Computed values

Compound, Symmetry, Method, Result
Ca2Fe3O8, P-1, r²SCAN+U shifted to the HSE06 gap, "calculated onset–gap separation (E_onset − E_gap) 0.44 eV; E_onset (direct absorption, α = 10/μm) 2.84 eV; α_dir(589 nm) 0.00 per μm; limiting efficiency of a 0.5-micrometre-thick solar cell based on the direct absorption spectrum 10.4 %"
ScNiRu, Imma, DFT (r2SCAN), mean Bader atomic volume of scandium 10.7 Å^3; mean Bader atomic volume of nickel 14.4 Å^3; mean Bader atomic volume of ruthenium 19.2 Å^3